DFT results

Q: What does PBE0-D3(BJ)//ωB97X-D3(BJ) give for the protonolysis reaction MoCl₅ + CH₃CH(CH₃)OH → Mo(CH₃CH(CH₃)O)Cl₄ + HCl in the gas phase (remark: the same calculation in ωB97M-V missed its lab check on activation energies)?
A: The activation enthalpy at 298 K (from separated reactants, doublet path) is -12.8 kJ/mol.